Computed values

ferroelectric t-PbTiO₃(001) (P4mm) between (001)-oriented platinum plates with no voltage across them (thickness 17 cation planes, PbO ends, fcc Pt electrodes strained to the ferroelectric, ideal sharp monodomain model, complete Ba replacement of the top interface's outermost cations, P pointing toward the top interface) was studied in LDA on r²SCAN+rVV10 geometries (remark: the same calculation in HSE06 missed its lab check; carriers spilled into the film in r2SCAN+rVV10, so barriers and fields reflect a pinned band edge, not the interface), where its n-type SBH (polarization away from the interface) equals 0.94 eV, its electron Schottky barrier height with polarization pointing toward the interface equals -0.20 eV, its hole SBH at the interface on the tail side of the polarization vector equals 0.65 eV and its depth of the valence-band maximum below the electrode Fermi level (P toward the interface) equals 1.78 eV.
Within HSE06 band edges on the r²SCAN+rVV10 line-up, a short-circuited IrAl/KNbO₃/IrAl (001) heterostructure with Ir-terminated IrAl and with KNbO₃ in the tetragonal P4mm phase (16 cation planes thick, ending in NbO2 below and KO above, CsCl-type IrAl strained to fit the film, abrupt single-domain model, polarized toward the top interface, reached by spontaneous reversal from the opposite polarity) (remark: this method missed its lab check; the electrode is strained by up to 6.1%; sensitive to the k-mesh; carriers spilled into the film in r2SCAN+rVV10, so barriers and fields reflect a pinned band edge, not the interface) is found to have an n-type SBH (polarization away from the interface) of 0.35 eV, an electron Schottky barrier height with polarization pointing toward the interface of -0.07 eV, a hole SBH at the interface on the tail side of the polarization vector of 2.56 eV and a depth of the valence-band maximum below the electrode Fermi level (P toward the interface) of 2.98 eV.
Within RPBE on r²SCAN+rVV10 geometries, a KNbO₃(001) thin-film capacitor (polar tetragonal P4mm phase) with VN(001) electrodes at zero bias (short circuit) (17 cation planes thick, ending in KO, rock-salt VN strained to fit the film, started as one domain, polarity named as it started) (remark: the same calculation in HSE06 missed its lab check; the film split into two opposed domains, so its polarization and field are only means; carriers spilled into the film in r2SCAN+rVV10, so barriers and fields reflect a pinned band edge, not the interface; rough, as the potential in the film isn't linear) is found to have an n-type SBH (polarization away from the interface) of -0.53 eV, an electron Schottky barrier height with polarization pointing toward the interface of -0.56 eV, a hole SBH at the interface on the tail side of the polarization vector of 2.13 eV and a depth of the valence-band maximum below the electrode Fermi level (P toward the interface) of 2.15 eV.
Within PBEsol on r²SCAN+rVV10 geometries, ferroelectric t-PbTiO₃(001) (P4mm) between (001)-oriented iridium plates with no voltage across them (N = 16 cation planes, terminations TiO₂ (bottom) and PbO (top), Ir electrodes, fcc, in-plane lattice set by the film, sharp interfaces, single domain, P toward the top interface) (remark: the same calculation in HSE06 missed its lab check) is found to have an n-type SBH (polarization away from the interface) of 0.53 eV, an electron Schottky barrier height with polarization pointing toward the interface of 0.80 eV, a hole SBH at the interface on the tail side of the polarization vector of 1.19 eV and a depth of the valence-band maximum below the electrode Fermi level (P toward the interface) of 0.92 eV.
a shorted capacitor of polar (Pca21) Hf0.5Zr0.5O2 (111) between Ru(0001) electrodes (6 cation planes thick, ordered alloy, hcp Ru strained to fit the film, single domain, polarization counted from cubic fluorite, with Ga in place of all the outermost cations and 1/2 O removed for each outermost cation at its top interface, polarized toward the top interface) was studied in RPBE on r²SCAN+rVV10 geometries (remark: the same calculation in HSE06 missed its lab check; an interface reacted), where its n-type SBH (polarization away from the interface) equals 1.66 eV, its electron Schottky barrier height with polarization pointing toward the interface equals 2.46 eV, its hole SBH at the interface on the tail side of the polarization vector equals 2.46 eV and its depth of the valence-band maximum below the electrode Fermi level (P toward the interface) equals 1.67 eV.
ferroelectric t-PbZr₀.₅Ti₀.₅O₃(001) (P4mm) between (001)-oriented copper plates with no voltage across them (16 cation planes thick, ending in (Zr,Ti)O2 below and PbO above, ordered alloy, fcc Cu strained to fit the film, single domain, polarized away from the top interface) was studied in r²SCAN+rVV10 (remark: the same calculation in HSE06 missed its lab check; an interface reacted), where its n-type SBH (polarization away from the interface) equals 0.96 eV, its electron Schottky barrier height with polarization pointing toward the interface equals 0.36 eV, its hole SBH at the interface on the tail side of the polarization vector equals 1.85 eV and its depth of the valence-band maximum below the electrode Fermi level (P toward the interface) equals 2.45 eV.
Within PBEsol in Quantum ESPRESSO on r²SCAN+rVV10 geometries, a short-circuited Re(0001)/Hf₀.₅Zr₀.₅O₂(001)/Re(0001) capacitor with a polar Pca2_1 film (cation-ordered monodomain film of 8 cation layers, hcp Re electrodes strained to the film lattice, sharp interfaces, P relative to cubic fluorite) (remark: the same calculation in HSE06 missed its lab check; the electrode is strained by up to 5.5%) is found to have an n-type SBH (polarization away from the interface) of 1.32 eV, an electron Schottky barrier height with polarization pointing toward the interface of 2.18 eV, a hole SBH at the interface on the tail side of the polarization vector of 2.75 eV and a depth of the valence-band maximum below the electrode Fermi level (P toward the interface) of 1.90 eV.
a shorted capacitor of polar (Pca21) ZrO2 (001) between W(110) electrodes (8 cation planes thick, bcc W strained to fit the film, abrupt single-domain model, polarization counted from cubic fluorite, with 1/2 N added for each outermost cation at its top interface, polarized toward the top interface) was studied in PBEsol with a finer k-mesh on r²SCAN+rVV10 geometries (remark: the same calculation in HSE06 missed its lab check), where its n-type SBH (polarization away from the interface) equals 1.28 eV, its electron Schottky barrier height with polarization pointing toward the interface equals 1.23 eV, its hole SBH at the interface on the tail side of the polarization vector equals 2.58 eV and its depth of the valence-band maximum below the electrode Fermi level (P toward the interface) equals 2.63 eV.